Task: estimate the r2SCAN result for MnRh3Al4 in Pmmm.
Answer: log moment slope with log volume 1.34 and hydrostatic bulk modulus 172 GPa

Task: estimate the r2SCAN+rVV10 result for C4H12AuN in P4/nmm.
Answer: nearest neighbours (H–C) 1.09 Å, nearest neighbours (N–C) 1.49 Å and nearest neighbours (Au–C) 3.59 Å